crystal; functional; remark; result
In0.1875Al0.25Ga0.5625N/AlGaN (Al fraction 0.5) heterostructure, pseudomorphic on GaN(0001); HSE06 + SOC; -; "conduction band lineup (second layer measured from the first layer) 0.809 eV; calculated bandgap of the first layer 3.03 eV; calculated bandgap of the second layer 4.12 eV"
InGaAs (In fraction 0.125)/AlGaAs (Al fraction 0.0625) heterostructure, pseudomorphic on GaAs(001); HSE06 + SOC; -; "conduction band lineup (second layer measured from the first layer) 0.185 eV; valence band lineup (first layer measured from the second layer) 0.0990 eV; calculated bandgap of the first layer 1.09 eV; calculated bandgap of the second layer 1.37 eV"
GaAsSb (Sb fraction 0.375)/Cd0.5Mg0.5S0.3125Se0.6875 heterostructure, pseudomorphic on Hg0.1875Cd0.8125S(110); HSE06 + SOC; this method failed a lab check: barrier for electrons; conduction band lineup (second layer measured from the first layer) 0.130 eV
β-(Al0.625Ga0.375)2O3/β-(Al0.125Ga0.875)2O3 heterostructure, pseudomorphic on β-AlGaO3(010); a dielectric-dependent hybrid + SOC; -; "conduction band lineup (second layer measured from the first layer) -1.10 eV; calculated bandgap of the first layer 6.67 eV; calculated bandgap of the second layer 5.47 eV"
ZnCdSe (Zn fraction 0.375)/Zn0.25Cd0.1875Mg0.5625S0.375Se0.625 heterostructure, pseudomorphic on InP(001); HSE06 + SOC; -; "conduction band lineup (second layer measured from the first layer) 0.645 eV; valence band lineup (first layer measured from the second layer) 0.584 eV; calculated bandgap of the first layer 1.62 eV; calculated bandgap of the second layer 2.85 eV"
ZnS0.1875Se0.8125/ZnSe on GaAs(001); HSE06 + SOC; -; "conduction band lineup (second layer measured from the first layer) -0.0124 eV; valence band lineup (first layer measured from the second layer) -0.0680 eV; calculated bandgap of the first layer 2.40 eV; calculated bandgap of the second layer 2.32 eV"
Zn0.75Mg0.25Se0.25Te0.75/Cd0.9375Mg0.0625Se0.8125Te0.1875 heterostructure, pseudomorphic on GaSb(110); HSE06 + SOC; -; "conduction band lineup (second layer measured from the first layer) -0.913 eV; valence band lineup (first layer measured from the second layer) 0.298 eV; calculated bandgap of the first layer 1.95 eV; calculated bandgap of the second layer 1.34 eV"
GaAs/In0.125Al0.5Ga0.375As heterostructure, pseudomorphic on GaAs(001); HSE06 + SOC; -; "conduction band lineup (second layer measured from the first layer) 0.311 eV; valence band lineup (first layer measured from the second layer) 0.238 eV; calculated bandgap of the first layer 1.30 eV; calculated bandgap of the second layer 1.85 eV"
AlAs0.4375P0.5625/AlP on AlAs0.4375P0.5625(110); HSE06 + SOC; -; "conduction band lineup (second layer measured from the first layer) -0.112 eV; valence band lineup (first layer measured from the second layer) 0.201 eV; calculated bandgap of the first layer 2.07 eV; calculated bandgap of the second layer 2.16 eV"
InGaSb (In fraction 0.1875)/AlSb heterostructure, pseudomorphic on In0.1875Ga0.8125Sb(001); HSE06 + SOC; -; "conduction band lineup (second layer measured from the first layer) 0.662 eV; valence band lineup (first layer measured from the second layer) 0.470 eV; calculated bandgap of the first layer 0.372 eV; calculated bandgap of the second layer 1.50 eV"
InAlP (In fraction 0.0625)/AlGaP (Al fraction 0.8125) heterostructure, pseudomorphic on In0.0625Al0.9375P(001); HSE06 + SOC; -; "conduction band lineup (second layer measured from the first layer) 0.0398 eV; valence band lineup (first layer measured from the second layer) -0.0806 eV; calculated bandgap of the first layer 2.23 eV; calculated bandgap of the second layer 2.19 eV"
GaN/AlGaN (Al fraction 0.375) heterostructure, pseudomorphic on Al0.375Ga0.625N(10−10); HSE06 + SOC; -; "conduction band lineup (second layer measured from the first layer) 0.372 eV; calculated bandgap of the first layer 3.35 eV; calculated bandgap of the second layer 4.04 eV"
KNbO3/LaAl0.25Sc0.75O3 heterostructure, pseudomorphic on SrTiO3(001); a dielectric-dependent hybrid + SOC; this method failed a lab check: barrier for electrons; conduction band lineup (second layer measured from the first layer) 3.43 eV
InAlAs (In fraction 0.5625)/GaAsSb (Sb fraction 0.8125) heterostructure, pseudomorphic on InP(110); HSE06 + SOC; -; "conduction band lineup (second layer measured from the first layer) 0.267 eV; valence band lineup (first layer measured from the second layer) -0.941 eV; calculated bandgap of the first layer 1.30 eV; calculated bandgap of the second layer 0.625 eV"
ZnCdSe (Zn fraction 0.5625)/Hg0.1875Zn0.5Cd0.3125Se heterostructure, pseudomorphic on Zn0.625Cd0.375Se(001); HSE06 + SOC; -; "conduction band lineup (second layer measured from the first layer) -0.322 eV; valence band lineup (first layer measured from the second layer) -0.117 eV; calculated bandgap of the first layer 1.80 eV; calculated bandgap of the second layer 1.36 eV"
AlGaN (Al fraction 0.75)/AlGaN (Al fraction 0.25) heterostructure, pseudomorphic on Al0.9375Ga0.0625N(10−10); HSE06 + SOC; -; "conduction band lineup (second layer measured from the first layer) -0.581 eV; calculated bandgap of the first layer 4.98 eV; calculated bandgap of the second layer 3.94 eV"